First-principles data

Q: What does r²SCAN give for monoclinic Sr2PtSbO6 (C2/m) (T/K = 600)?
A: The frequency below which heat is carried (50%) is 57 cm-1 and the frequency below which heat is carried (90%) is 230 cm-1.

Q: What does r²SCAN give for tetragonal cupric oxide (P4_2/mmc) (T/K = 300)?
A: The frequency below which heat is carried (50%) is 85 cm-1 and the frequency below which heat is carried (90%) is 186 cm-1.